First-principles data

orthorhombic Ti2GeSi3 (Aem2, #39), keeping the W2GeSi3 lattice by DFT-r2SCAN → electronic density of states near the Fermi level (within about 0.4 eV) 0.707 states/eV per atom
orthorhombic Al4PSb3 (Pmm2, #25), (001)-plane biaxial strain: +1% by PET-OMat-S (machine-learned potential) → lowest ω_opt(Γ) (< 0 if imaginary) 60.59 cm⁻¹